Yb2SO in P4/mmm / DFT (PBEsol) (remark: doubtful: it includes the strain energy of another functional's geometry) / ΔH_mix relative to YbO (Fm-3m) and YbS (Fm-3m): 214.1 meV atom⁻¹